Simulation summary

According to HSE06 hybrid DFT, rhombohedral BaAg$_2$Sn (R-3m) has a formation energy of -0.37 eV per atom.

According to N12, rhombohedral SnZnS$_2$ (R-3m) has a formation energy of -0.34 eV per atom.

According to PET-OMat-S+D3(BJ) (machine-learned potential), trigonal antimony sulfide bromide (SbSBr) (P3m1) has a formation energy of -0.58 eV per atom.

At the DFT-LDA level, tetragonal BeAu$_2$SiTe$_4$ (I-4) (remark: doubtful: it includes the strain energy of another functional's geometry) shows a formation energy of -0.06 eV per atom.

According to PET-OMAD-S (machine-learned potential), hexagonal SrAg$_2$Al$_3$ (P6/mmm) has a formation energy of -0.29 eV per atom.

At the vdW-DF3-opt2 level, trigonal Pb$_3$SSe$_2$ (P-3m1) shows a formation energy of -0.60 eV per atom.

According to RPA@r²SCAN, cubic Al$_3$BN$_4$ (P-43m) has a formation energy of -1.28 eV per atom.

At the PBEsol+D3(BJ) level, monoclinic BaAgI$_2$Br (C2) shows a formation energy of -1.61 eV per atom.

At the r2SCAN meta-GGA level, tetragonal TaAu$_3$ (P4/mmm) shows a formation energy of -0.08 eV per atom.

At the DFT (PBEsol) level, tetragonal HgSn$_4$SeTe$_4$ (I4mm) shows a formation energy of -0.26 eV per atom.

At the BEEF-vdW level, tetragonal BiTeO (I4/mmm) shows a formation energy of -0.70 eV per atom.

At the HSE06 hybrid DFT level, cubic BaLaGa$_2$O$_6$ (Fm-3m) shows a formation energy of -2.25 eV per atom.